DFT results

LAK on r2SCAN geometries gives an O atom (bonded to 3 In and 1 Ga; 2.97 Å from the defect) at an O vacancy (charge 0; the missing O was bonded to 3 In and 1 Zn; nearest metals In at 1.3 Å, In at 2.1 Å, Zn at 2.2 Å, In at 2.9 Å and Ga at 3.0 Å) in amorphous InGaZnO4 (a-InGaZnO4) (remark: such values missed their lab check; a learned potential made the glass) an oxygen-17 quadrupolar coupling C_Q of 3.01 MHz.

LAK on r2SCAN geometries gives an O atom (bonded to 3 In and 1 Ga; 3.84 Å from the defect) at interstitial H (charge -1; as a hydroxyl; nearest metals Ga at 2.4 Å, Ga at 2.5 Å, In at 2.7 Å, In at 2.7 Å and Ga at 2.7 Å) in amorphous In-Ga oxide (In:Ga = 1:1) (remark: such values missed their lab check; a learned potential made the glass; metals trap two of the electrons, and in HSE06 such forms are almost never as stable as charge +1; includes a lasting rearrangement of the glass) an oxygen-17 quadrupolar coupling C_Q of -2.25 MHz.

HSE06 on r2SCAN geometries gives an O atom (bonded to 1 Ga and 2 Zn at 1.80 to 1.95 Å) in a-InGaZnO (In:Ga:Zn = 1:1:2) (melt-quench model no. 2, without defects) (remark: such values missed their lab check; a learned potential made the glass) an oxygen-17 quadrupolar coupling C_Q of 4.65 MHz.

LAK on r2SCAN geometries gives an O atom (bonded to 1 In and 2 Ga; 2.84 Å from the defect) at an O vacancy (charge 0; the missing O was bonded to 1 In, 1 Ga and 1 Zn; nearest metals Ga at 1.5 Å, In at 1.7 Å, Zn at 2.0 Å, Ga at 3.1 Å and Zn at 3.5 Å) in amorphous In-Ga-Zn oxide (In:Ga:Zn = 2:1:1) (remark: such values missed their lab check; a learned potential made the glass) an oxygen-17 quadrupolar coupling C_Q of 5.24 MHz.

r2SCAN gives an O atom (bonded to 1 In, 1 Ga and 1 Zn; 3.23 Å from the defect) at interstitial H (charge -1; as a hydroxyl; nearest metals Zn at 2.4 Å, In at 2.7 Å, Ga at 2.7 Å, Zn at 2.7 Å and In at 2.8 Å) in amorphous In-Ga-Zn oxide (In:Ga:Zn = 1:3:2) (remark: such values missed their lab check; a learned potential made the glass; metals trap two of the electrons, and in HSE06 such forms are almost never as stable as charge +1; includes a lasting rearrangement of the glass) an oxygen-17 quadrupolar coupling C_Q of 4.06 MHz and a quadrupole asymmetry parameter η of 0.47.

LAK on r2SCAN geometries gives an O atom (bonded to 3 In and 1 Ga at 2.06 to 2.37 Å) in a-InGaZnO (In:Ga:Zn = 1:2:1) (melt-quench model no. 4, without defects) (remark: such values missed their lab check; a learned potential made the glass) an oxygen-17 quadrupolar coupling C_Q of -2.83 MHz.

r2SCAN predicts that an O atom (bonded to 3 Zn; 2.75 Å from the defect) at interstitial H (charge +1; as a hydroxyl; nearest metals In at 2.6 Å, In at 2.7 Å, Zn at 2.7 Å, Zn at 2.8 Å and Zn at 3.0 Å) in amorphous In-Ga-Zn oxide (In:Ga:Zn = 2:1:2) (remark: such values missed their lab check; a learned potential made the glass) has an oxygen-17 quadrupolar coupling C_Q of 2.96 MHz and a quadrupole asymmetry parameter η of 0.13.

r2SCAN predicts that an O atom (bonded to 3 In; 3.84 Å from the defect) at an O vacancy (charge +2; the missing O was bonded to 4 In; nearest metals In at 2.2 Å, In at 2.2 Å, In at 2.7 Å, In at 3.4 Å and In at 3.7 Å) in a-InGaZnO (In:Ga:Zn = 4:1:1) (remark: such values missed their lab check; a learned potential made the glass; includes a lasting rearrangement of the glass) has an oxygen-17 quadrupolar coupling C_Q of 5.17 MHz and a quadrupole asymmetry parameter η of 0.34.

r2SCAN predicts that an O atom (bonded to 4 Zn; 3.78 Å from the defect) at an O vacancy holding two H (charge +2; as one H on metal and a hydroxyl; the missing O was bonded to 3 In; nearest metals In at 2.1 Å, In at 2.2 Å, In at 2.9 Å, Zn at 3.5 Å and In at 3.6 Å) in amorphous In-Zn-O with In:Zn = 1:5 (remark: such values missed their lab check; a learned potential made the glass) has an oxygen-17 quadrupolar coupling C_Q of 1.72 MHz and a quadrupole asymmetry parameter η of 0.64.